r²SCAN gives one impact of a neutral 50 eV Ar atom on NH2/NH-terminated β-Si3N4(0001) (6.0 and 6.0 nm⁻², respectively) (incident along the normal, on a line that passes 1.55 Å from H 0.1 Å above the top and 0.40 Å from H 0.8 Å below the top, slab at 0 K, at the moment of the greatest force on the projectile) (remark: not checked against measurements; one trajectory, not a mean) a P.E. w.r.t. the resting slab and a non-interacting projectile of 15.39 eV.